Within LAK on r2SCAN geometries, an In atom (neighbours O at 2.11, 2.11, 2.19, 2.21, 2.23 and 2.59 Å; nearest metal Zn at 2.94 Å; 4.19 Å from the defect) at an O vacancy (charge +1; the missing O was bonded to 2 In and 1 Ga; nearest metals In at 1.7 Å, In at 2.1 Å, Ga at 2.1 Å, Ga at 3.2 Å and Zn at 3.4 Å) in amorphous In-Ga-Zn oxide (In:Ga:Zn = 2:1:2) (remark: not checked against measurements; a learned potential made the glass; it may ionize in a larger cell; the isotropic part lacks core polarization; this form is never the stable one in HSE06) is found to have a ¹¹⁵In isotropic hyperfine coupling constant of 34.0 MHz, a principal hyperfine parameter Aii of ¹¹⁵In (smallest in magnitude) of 33.4 MHz, a principal ¹¹⁵In hyperfine coupling constant of intermediate magnitude of 33.7 MHz and a principal hyperfine parameter Aii of ¹¹⁵In (largest in magnitude) of 35.0 MHz.